DFT results

bare Ni(111), reaction SiMe3(NMe2) → SiMe3* + NMe2* (dissociative adsorption), 0.83 nm² cell
functional: r2SCAN+rVV10
remark: other bonds change too; the saddle covers only part of the step; the saddle may be that of another motion
d(Si–N) at the TS (bond cleaved): 1.85 Å
minimum possible magnitude of the imaginary frequency at the saddle point: 194 1/cm